- Al<sub>2</sub>O<sub>3</sub> (amorphous, 7.2 surface OH per nm²), surface O atom (bonded to H, and to Si of the adsorbate; donating an H bond to O; 0.9 Å below the adsorbate-free surface's top heavy atom) beside reacted SiCl2 (turned into Cl2HOSi (with OH from the slab, on Al)), surface concentration Γ = 0.90 nm⁻²: r2SCAN on r2SCAN+rVV10 geometries (remark: one small patch, and a learned potential made the glass; the surface is metastable, as it has a lower form; other products may be lower) ground-state q<sub>Bader</sub>(O) -1.48 e, final-state Bader charge of O, including the core-hole charge -0.89 e
- monoclinic HfO<sub>2</sub> (-111) surface after fluorination (18.3 × 10¹⁴ F atoms/cm²), O atom (bonded to H and C; donating an H bond to F) of intact adsorbed acetic acid, surface concentration Γ = 0.76 nm⁻²: r2SCAN on r2SCAN+rVV10 geometries (remark: the surface is metastable, as it has a lower form; a bond of the surface opens) ground-state q<sub>Bader</sub>(O) -1.21 e, final-state Bader charge of O, including the core-hole charge -0.71 e, extra electrons in the adsorbate's Bader volumes with the core hole relative to the ground state (overestimate of charge transfer) 0.13
- quartz (silicon dioxide) (P3<sub>2</sub>21), As-N pair (As<sub>Si</sub>–N<sub>O</sub>), q = 0: r²SCAN Q_O (Bader, single atom at r = 3.3 Å from the defect centre) -1.62 e, Q_O (Bader, single atom at r = 3.4 Å from the defect centre) -1.62 e, Q_Si (Bader, single atom at r = 3.5 Å from the defect centre) 3.23 e, Q_Si (Bader, single atom at r = 3.6 Å from the defect centre) 3.23 e, Q_O (Bader, single atom at r = 3.7 Å from the defect centre) -1.61 e, Q_Si (Bader, single atom at r = 3.8 Å from the defect centre) 3.23 e